Calculated properties

Ga-site Al with added H close to the a-Al2O3/a-InGaZnO4 interface, 0.4 Å from interface 1 on the amorphous InGaZnO4 side by HSE (remark: one site in one model; includes a wider rearrangement of the stack; not checked against measurements) => hydrogen binding energy with respect to interstitial H 4.7 Å into amorphous InGaZnO4 (positive = bound), Fermi level at the valence-band maximum of amorphous InGaZnO4 0.22 eV, Eb (positive if bound) vs. interstitial H 4.7 Å into amorphous InGaZnO4, EF at mid-gap of amorphous InGaZnO4 0.22 eV, binding energy (positive if bound) relative to interstitial H 4.7 Å into the amorphous InGaZnO4, Fermi level at the CBM of amorphous InGaZnO4 0.22 eV